DFT results

tetragonal Ru₂CoNiAl₄ (P4/mmm, No. 123) was studied in HSE06, where its density of states N(E) averaged over approximately EF ± 0.4 eV equals 0.181 states/eV per atom.